{"compound": "UPS", "space_group": "P4/nmm, tetragonal", "system": "As-on-S substitution, 1 in 8", "method": "DFT (LDA)", "substitution energy [eV]": 1.83}
{"compound": "TaTi3C4", "space_group": "Cmmm, orthorhombic", "system": "Hf-on-Ti substitution (site 1 of 2), 1 in 12", "method": "DFT (r2SCAN)", "substitution energy [eV]": 0.15}
{"compound": "TaMoN", "space_group": "P4/nmm", "system": "Re substituting for Ta, 1 in 8", "method": "DFT (r2SCAN)", "substitution energy [eV]": 3.43}
{"compound": "Ga6Al2NP7", "space_group": "R3m, rhombohedral", "system": "Se-on-P substitution (site 3 of 7), 1 in 21", "method": "hybrid DFT (HSE06)", "substitution energy [eV]": 0.51}